Computed values

[DFT (PBEsol)] α-OTi: density of states within about 0.2 eV of the Fermi level = 0.395 states/eV per atom
[SCAN] trigonal Hf2O6Ti [P-3m1]: electron effective mass = 2.21 electron masses
[DFT (PBEsol)] ThCr2Si2-type Pd2Sb2Sr [I4/mmm], biaxially strained by +0.75% in the (001) plane: strain normal to the (001) plane = -0.795 %
[DFT (PBEsol)] hexagonal AgO2Y [P63/mmc], biaxially strained by -1% in the (11-20) plane: lowest optical phonon at the zone centre (negative if imaginary) = 23.14 cm⁻¹, mean electronic relative permittivity = 5.148, long-wavelength refractive index (mean over directions) = 2.269
[DFT (PBEsol)] Ru3Co5 [Pmm2] (remark: doubtful: it includes the strain energy of another functional's geometry): formation energy = 0.12 eV per atom
[DFT (PBE)] cubic HgLiP [F-43m]: volume = 19.5 Å³ per atom
[PET-OMat-S (machine-learned potential)] tetragonal NbW4 [I4/mmm]: bulk modulus = 267 GPa
[PBE+U] colquiriite-type CaF6LiV: magnetic moment = 0.22 μB per atom